DFT results

1. Cr3Ni4Rh4 [Immm, orthorhombic]: DFT (r2SCAN) distance to the convex hull 69 meV atom⁻¹, cohesion energy 4.65 eV per atom, total DOS at the Fermi energy 1.02 per eV per atom, unrenormalised electronic heat capacity coefficient 26.3 mJ/(mol K²), mass per unit volume 9.76 g cm⁻³
2. V3Co2Pt2 [Cmmm]: DFT (r2SCAN) distance to the convex hull 123 meV atom⁻¹, cohesion energy 5.28 eV per atom, total DOS at the Fermi energy 0.76 per eV per atom, unrenormalised electronic heat capacity coefficient 12.60 mJ/(mol K²), mass per unit volume 11.83 g cm⁻³, SOC-corrected formation energy -0.307 eV per atom
3. PdIn6Sn2 [Amm2, orthorhombic]: DFT (r2SCAN) distance to the convex hull 61 meV atom⁻¹
4. Y2ScC2 [C2/m, monoclinic]: DFT (r2SCAN) distance to the convex hull 73 meV atom⁻¹, cohesion energy 5.93 eV per atom, mass per unit volume 4.32 g cm⁻³
5. LaYCo2Si2 [P4mm, tetragonal]: DFT (r2SCAN) distance to the convex hull 13 meV atom⁻¹
6. TiNb2Mn3 [P4/mmm, tetragonal]: DFT (r2SCAN) distance to the convex hull 54 meV atom⁻¹
7. AgRhF6 [P21/c, monoclinic]: DFT (r2SCAN) distance to the convex hull 7 meV atom⁻¹
8. La3BCCl3 [P-1, triclinic]: DFT (r2SCAN) distance to the convex hull 0.0 meV atom⁻¹, cohesion energy 5.42 eV per atom, total DOS at the Fermi energy 0.19 per eV per atom, unrenormalised electronic heat capacity coefficient 3.60 mJ/(mol K²), mass per unit volume 5.07 g cm⁻³